Computed values

Task: estimate the DFT (r2SCAN) result for O8Ti3W (P2/m, #10).
Answer: DOS within ~0.4 eV of E_F 0.454 states/eV per atom

Task: estimate the MACE-MPA-0 (machine-learned potential) result for Cr8Mn3Si5 (Pm-3m, #221).
Answer: bulk modulus 141 GPa

Task: estimate the BEEF-vdW result for AgCu3 (P4/mmm, #123) (remark: doubtful).
Answer: Fermi velocity averaged over the Fermi surface 9.337 10⁵ m/s

Q: What does DFT (r2SCAN) give for the (100) face of Au3InSb2 (I4/mmm, #139) (d_slab = 7.9 Å) (remark: doubtful)?
A: The DOS within ~0.2 eV of E_F is 0.562 states/eV per atom.

Q: What does PET-OMat-S (machine-learned potential) give for CeIn3Y2 (P4/mmm, #123)?
A: The V/N is 26.9 Å³/atom.

Q: What does DFT (r2SCAN) give for B substituting for C in CSi5Sn2 (Pm, #6) (1/4 substitution)?
A: The DOS within ~0.4 eV of E_F is 0.169 states/eV per atom.

Q: What does r2SCAN+SOC give for the (001) face of RuV11 (Immm, #71) (d_slab = 18.7 Å)?
A: The WF is 4.85 eV.

Task: estimate the MACE-MPA-0 (machine-learned potential) result for C4CrMo4Ta (P2/m, #10).
Answer: bulk modulus 270 GPa

Q: What does DFT (r2SCAN) give for the (100) face of AgW (Cmme, #67) (d_slab = 6.3 Å)?
A: The E_surf is 1.98 J/m^2.

Task: estimate the HSEsol result for the (100) surface of IrSiTe (P21/c) (11.5 Å film).
Answer: calculated E_g 0.73 eV

Task: estimate the DFT (r2SCAN) result for the (100) face of GeNi3Se4 (I-42m, #121) (d_slab = 8.1 Å).
Answer: nearest-neighbor distance averaged over all atoms 2.293 Å, height difference between the highest and lowest nuclei in the film 7.737 Å and closest atom–atom distance 2.252 Å

Task: estimate the r2SCAN+rVV10 result for Sc substituting for Ca (17-fold site) in CaSi3 (I4/mmm, #139) (1/16 substitution).
Answer: energy of substitution 0.12 eV

Task: estimate the r2SCAN+rVV10+SOC result for Pb substituting for In (next to 4 As) in As4In5N (I-4, #82) (1/20 substitution) (remark: doubtful).
Answer: energy of substitution 1.30 eV

Task: estimate the DFT (r2SCAN) result for a neutral interstitial H atom in Fe4PdPt3 (P4/mmm, #123) (32 atoms per supercell).
Answer: DOS within ~0.4 eV of E_F 0.588 states/eV per atom, spin polarisation near the Fermi level -55.78 %, total spin magnetic moment of the cell 56.56 μ_B and largest atomic spin magnetic moment 3.281 μ_B

Task: estimate the hybrid DFT (HSE06) result for a neutral Ir-on-Al antisite defect in Al4CaIrSi2 (P4/mmm, #123) (32 atoms per supercell).
Answer: DOS within ~0.4 eV of E_F 0.218 states/eV per atom

Q: What does r2SCAN+rVV10+SOC give for Cu3Ga4La (P4/mmm, #123)?
A: The DOS within ~0.4 eV of E_F is 0.428 states/eV per atom.